Computed values

compound	space group	case	theory	calculated band gap [eV]
palladium niobium telluride (PdNb2Te6)	C2/m	-4.5% uniaxial strain along [010]	HSE	0.0